First-principles data

## gadolinium titanium oxide Gd2TiO5 in Pnma
r2SCAN meta-GGA results
mean Gd Bader volume: 14.6 Å3
mean Ti Bader volume: 7.3 Å3
mean O Bader volume: 14.2 Å3

## Pb(NH3)2Br2 in C2/m
r2SCAN+rVV10 results
mean Pb Bader volume: 25.2 Å3
mean N Bader volume: 19.4 Å3
mean H Bader volume: 4.3 Å3
mean Br Bader volume: 43.2 Å3

## intermetallic Mg3Al in Imm2
r2SCAN meta-GGA results
mean Mg Bader volume: 9.7 Å3
mean Al Bader volume: 41.5 Å3

## sodium lithium yttrium selenide Na2LiY3Se6 in C2/m
r2SCAN+rVV10 results
mean Na Bader volume: 9.2 Å3
mean Li Bader volume: 4.3 Å3
mean Y Bader volume: 15.0 Å3
mean Se Bader volume: 37.6 Å3

## TlIF6 in R-3m
r2SCAN meta-GGA results
mean Tl Bader volume: 29.4 Å3
mean I Bader volume: 12.0 Å3
mean F Bader volume: 16.7 Å3

## copper indium titanium telluride CuInTiTe3 in P21/m
r2SCAN+rVV10 results
mean Cu Bader volume: 14.5 Å3
mean In Bader volume: 26.8 Å3
mean Ti Bader volume: 11.2 Å3
mean Te Bader volume: 34.8 Å3

## K2NaMoF6 in Fm-3m
r2SCAN+U results
mean K Bader volume: 19.9 Å3
mean Na Bader volume: 7.2 Å3
mean Mo Bader volume: 12.3 Å3
mean F Bader volume: 15.7 Å3

## La2Co15Cu2 in R-3m
r2SCAN meta-GGA results
mean La Bader volume: 19.4 Å3
mean Co Bader volume: 12.8 Å3
mean Cu Bader volume: 11.8 Å3

## Na3PaNp2Te6 in C2/m
r2SCAN+rVV10 results
mean Na Bader volume: 10.1 Å3
mean Pa Bader volume: 24.2 Å3
mean Np Bader volume: 24.1 Å3
mean Te Bader volume: 47.6 Å3

## intermetallic AgGaSn in Cm
r2SCAN meta-GGA results
mean Ag Bader volume: 19.5 Å3
mean Ga Bader volume: 18.0 Å3
mean Sn Bader volume: 24.0 Å3

## yttrium palladium aluminum silicide Y2PdAl6Si4 in R-3m
r2SCAN meta-GGA results
mean Y Bader volume: 16.3 Å3
mean Pd Bader volume: 35.2 Å3
mean Al Bader volume: 8.2 Å3
mean Si Bader volume: 33.8 Å3

## Ag2AuGeSe4 in I-4
r2SCAN+rVV10 results
mean Ag Bader volume: 22.8 Å3
mean Au Bader volume: 26.2 Å3
mean Ge Bader volume: 16.5 Å3
mean Se Bader volume: 28.1 Å3

## intermetallic Sc3Cu2Ga3 in Cmcm
r2SCAN meta-GGA results
mean Sc Bader volume: 12.0 Å3
mean Cu Bader volume: 18.4 Å3
mean Ga Bader volume: 21.8 Å3

## intermetallic YPdIn4 in Cmcm
r2SCAN meta-GGA results
mean Y Bader volume: 18.2 Å3
mean Pd Bader volume: 22.0 Å3
mean In Bader volume: 24.4 Å3

## palladium molybdenum oxide Pd2MoO6 in P42/mnm
r2SCAN meta-GGA results
mean Pd Bader volume: 11.7 Å3
mean Mo Bader volume: 9.1 Å3
mean O Bader volume: 11.3 Å3

## strontium manganese carbide SrMn2C2 in I4/mmm
r2SCAN meta-GGA results
mean Sr Bader volume: 17.8 Å3
mean Mn Bader volume: 9.9 Å3
mean C Bader volume: 14.9 Å3

## Hf4GeN2 in Cmcm
r2SCAN meta-GGA results
mean Hf Bader volume: 14.1 Å3
mean Ge Bader volume: 23.1 Å3
mean N Bader volume: 12.4 Å3

## intermetallic Zr4NbAl3 in I4/mcm
r2SCAN meta-GGA results
mean Zr Bader volume: 17.9 Å3
mean Nb Bader volume: 20.8 Å3
mean Al Bader volume: 22.3 Å3

## beryllium tin fluoride BeSn2F6 in C2/c
r2SCAN+rVV10 results
mean Be Bader volume: 1.3 Å3
mean Sn Bader volume: 22.2 Å3
mean F Bader volume: 14.7 Å3

## Au5Sb in C2/m
r2SCAN meta-GGA results
mean Au Bader volume: 18.8 Å3
mean Sb Bader volume: 18.6 Å3

## intermetallic Y8Ag2Ga in C2/m
r2SCAN meta-GGA results
mean Y Bader volume: 22.7 Å3
mean Ag Bader volume: 41.5 Å3
mean Ga Bader volume: 43.4 Å3

## ruthenium iridium telluride RuIrTe4 in P2/m
r2SCAN meta-GGA results
mean Ru Bader volume: 17.9 Å3
mean Ir Bader volume: 20.7 Å3
mean Te Bader volume: 26.0 Å3

## bismuth molybdenum fluoride BiMo2F11 in Ibam
r2SCAN+U results
mean Bi Bader volume: 15.7 Å3
mean Mo Bader volume: 10.5 Å3
mean F Bader volume: 14.0 Å3

## CuAtO3(OH) in Pnma
r2SCAN+U results
mean Cu Bader volume: 9.8 Å3
mean At Bader volume: 16.3 Å3
mean O Bader volume: 13.9 Å3
mean H Bader volume: 1.6 Å3

## S2I2O11 in Pna21
r2SCAN+rVV10 results
mean S Bader volume: 3.8 Å3
mean I Bader volume: 15.1 Å3
mean O Bader volume: 15.8 Å3

## intermetallic Hf2RhPd5 in Pbam
r2SCAN meta-GGA results
mean Hf Bader volume: 12.3 Å3
mean Rh Bader volume: 17.0 Å3
mean Pd Bader volume: 16.7 Å3

## calcium manganese bromide Ca5MnBr12 in C2/m
r2SCAN+U+rVV10 results
mean Ca Bader volume: 13.6 Å3
mean Mn Bader volume: 12.6 Å3
mean Br Bader volume: 39.8 Å3

## calcium platinum germanide Ca2Pt3Ge5 in Ibam
r2SCAN meta-GGA results
mean Ca Bader volume: 13.7 Å3
mean Pt Bader volume: 24.2 Å3
mean Ge Bader volume: 17.8 Å3

## SrPt2GeSb in P21/m
r2SCAN meta-GGA results
mean Sr Bader volume: 18.3 Å3
mean Pt Bader volume: 24.6 Å3
mean Ge Bader volume: 17.2 Å3
mean Sb Bader volume: 22.8 Å3

## bismuth gold sulfide BiAuS2 in R-3m
r2SCAN+rVV10 results
mean Bi Bader volume: 22.2 Å3
mean Au Bader volume: 34.6 Å3
mean S Bader volume: 27.6 Å3

## BaErAgS3 in C2/m
r2SCAN meta-GGA results
mean Ag Bader volume: 21.1 Å3
mean Ba Bader volume: 25.9 Å3
mean Er Bader volume: 15.0 Å3
mean S Bader volume: 28.2 Å3

## ScZr2Ni in Cmcm
r2SCAN meta-GGA results
mean Sc Bader volume: 12.9 Å3
mean Zr Bader volume: 22.2 Å3
mean Ni Bader volume: 22.2 Å3